{"formula": "Ba2CuMgNi2F14", "sg": "P-1", "xc": "r²SCAN+U", "N(E_F) [per eV per atom]": 0.19}
{"formula": "Sr2AgBi", "sg": "P4/mmm", "xc": "r²SCAN+rVV10", "Drude plasma energy ħΩ_p [eV]": 3.04, "root-mean-square Fermi velocity [×10⁵ m/s]": 6.21, "λ × ρ_0 [×10⁻¹⁶ Ω m²]": 35.9, "lowest Drude plasma frequency [eV]": 2.13, "largest principal plasma frequency [eV]": 4.31, "ρ × λ (best axis) [×10⁻¹⁶ Ω m²]": 19.4}